Calculated properties

PBEsol predicts that monoclinic Sc2AlN3 (C2/m) (-3% [100] uniaxial strain) (remark: doubtful: the gap is so narrow that the bands may be inverted) has a directionally averaged hole effective mass (harmonic mean) of 0.411 m0.
GFN1-xTB (tight binding) gives monoclinic SnSi5C6 (Pm) (biaxial ε∥ = -0.75%, (001) plane) a directionally averaged hole effective mass (harmonic mean) of 0.905 m0, a strain energy per atom of 1.902 meV atom⁻¹ and a mean biaxial stress (tension positive) of -3.579 GPa.
LDA predicts that rhombohedral InAl2GaS6 (R3) has a directionally averaged hole effective mass (harmonic mean) of 0.620 m0.
PBE gives baddeleyite-type NbNO (P21/c) (remark: doubtful) a directionally averaged hole effective mass (harmonic mean) of 1.237 m0.
rev-vdW-DF2 predicts that monoclinic SnGe7S2Se6 (Pm) (biaxial ε∥ = +1.6%, (001) plane) has a directionally averaged hole effective mass (harmonic mean) of 0.605 m0, a strain energy per atom of 3.048 meV atom⁻¹ and a mean biaxial stress (tension positive) of 1.352 GPa.
PBEsol predicts that TaNbO5 (P21/m) (remark: doubtful) has a directionally averaged hole effective mass (harmonic mean) of 2.251 m0.
PBEsol gives T2-MgAl2C2 (biaxial ε∥ = +2.4%, (0001) plane) a directionally averaged hole effective mass (harmonic mean) of 0.628 m0, a strain energy per atom of 15.59 meV atom⁻¹ and a mean biaxial stress (tension positive) of 8.766 GPa.
r2SCAN gives rhombohedral GaAl3O6 (R3) a directionally averaged hole effective mass (harmonic mean) of 1.792 m0.
r2SCAN gives monoclinic Ga2AlBN4 (Pm) a directionally averaged hole effective mass (harmonic mean) of 0.617 m0.
LDA predicts that tetragonal Sr2GaNbO6 (P4/mmm) (remark: doubtful) has a directionally averaged hole effective mass (harmonic mean) of 1.196 m0.
PBE+D3 predicts that demicheleite-(Br) (bismuth sulfobromide) (biaxial ε∥ = -3%, (100) plane) has a directionally averaged hole effective mass (harmonic mean) of 1.727 m0, a strain energy per atom of 10.92 meV atom⁻¹ and a mean biaxial stress (tension positive) of -2.267 GPa.
LDA predicts that trigonal GeBi3SbTe7 (P3m1) (remark: doubtful: the gap is so narrow that the bands may be inverted) has a directionally averaged hole effective mass (harmonic mean) of 0.057 m0.